Simulation summary

crystal  space group  functional  result
Rh2PdZn3 intermetallic  Cmmm, no. 65  DFT-r2SCAN  Rh 4d orbital occupancy per atom 8.8; centroid of the occupied Rh 4d PDOS (EF = 0) -1.92 eV; Pd 4d orbital occupancy per atom 9.5; centroid of the occupied Pd 4d PDOS (EF = 0) -2.98 eV; Zn 3d orbital occupancy per atom 10; centroid of the occupied Zn 3d PDOS (EF = 0) -6.85 eV
calcium silver telluride (CaAg8Te6)  R-3, no. 148  r²SCAN+rVV10  single-crystal elastic constant C11 49.2 GPa; single-crystal elastic constant C12 30.0 GPa; single-crystal elastic constant C13 17.8 GPa; single-crystal elastic constant C33 46.9 GPa; single-crystal elastic constant C44 9.0 GPa; single-crystal elastic constant C14 2.2 GPa